First-principles data

HSE06 without spin-orbit coupling, at 300 K predicts that chalcopyrite ZnSiAs2 (carriers: electrons) has a conduction-band density of states mass from HSE06 neglecting spin-orbit interaction of 0.55 m_e.